At the PBEsol + spin-orbit coupling level, D022 TaNi3 (I4/mmm) shows a TCR at 300 K of 0.37 % per K, a resistivity ρ at T = 77 K of 1.2 micro-ohm cm, a 8 nm wire resistivity at 300 K along the best of three axes of 19 micro-ohm cm, a current-weighted MFP at 300 K of 14 nm, a Drude scattering time τ at 300 K of 28 fs and a Wiedemann–Franz electronic thermal conductivity at 300 K of 75 W/(m·K).
At the DFT-r2SCAN level, monoclinic As₂BaO₆ (No. 15) (T = 600 K) shows a κL of 2.1 W/(m·K), a phonon thermal conductivity of the isotopically pure crystal of 2.1 W/(m·K), a κ_lat (grain size 100 nm) of 1.9 W/(m·K), a lattice contribution to the thermal diffusivity of 0.81 mm²/s, a heat capacity at constant volume (Cv) of 2.63 MJ/(m³ K) and a heat-capacity-weighted anharmonic linewidth (% of frequency) of 3.3.